At the RPBE level, Bi at the Σ5 (210)[001] symmetric tilt grain boundary in bcc Mo (one solute atom per 0.89 nm²) (remark: the same calculation in r2SCAN missed its lab check) shows a ΔE_seg for the most stable segregation site, bulk Mo substitutional reference (negative = attractive) of -1.43 eV.